* a Si dangling bond (backed by three Si) near the interface of HfO2/SiO2 on Si(001), 0.6 Å into the Si from interface 4, the lower (001) face of Si against SiO2, total charge 0, reaction: Si-H + H2O → Si-OH + H2: RPBE (remark: one path at one site in one model; an end point may not be fully relaxed; not checked against measurements) TS energy vs. isolated neutral passivated site + H2O(g) 2.38 eV
* threefold-coordinated As with a dangling bond (bonded to one Al, one Ga and one In) near the interface of Al2O3 on As-terminated (001) In0.5Ga0.5As, 1.0 Å into the In0.5Ga0.5As from interface 2, the lower As-terminated (001) face of In0.5Ga0.5As against Al2O3, total charge 0, reaction: As-H + H2O → As-OH + H2: HISS (remark: one path at one site in one model; an end point may not be fully relaxed; more than one step, with one saddle converged; not checked against measurements) TS energy vs. isolated neutral passivated site + H2O(g) 1.23 eV
* near-interface Si dangling-bond defect (two Ge neighbors, one O neighbor) in HfO2/SiO2/strained Si0.75Ge0.25(001) (lattice-matched in plane to Si), 0.4 Å into the Si0.75Ge0.25 from interface 4, the lower (001) face of Si0.75Ge0.25 against SiO2, total charge 0, reaction: among the atoms of Si-Cl + H2O, a step that breaks Si-Cl and forms Si-O, Hf-Cl and Cl-H: HISS (remark: one path at one site in one model; a more direct path may be much lower; not checked against measurements) TS energy vs. isolated neutral passivated site + H2O(g) 0.84 eV